compound & theory & remark & log10(k$_{∞}$/cm³ molecule⁻¹ s⁻¹) at 100 °C & log10(k$_{∞}$/cm³ molecule⁻¹ s⁻¹) at 200 °C & log10(k$_{∞}$/cm³ molecule⁻¹ s⁻¹) at 300 °C & log10(k$_{∞}$/cm³ molecule⁻¹ s⁻¹) at 400 °C \\
\hline
gas-phase protolysis RuCp2 + N2H4 → Ru(NH2NH)Cp + CpH & transition-state theory with Eckart tunneling on ωB97M-V//ωB97X-D3(BJ) & this method missed its lab check on rates; part of the path wasn't followed, so the barrier may be higher & -42.1 & -36.1 & -32.2 & -29.4 \\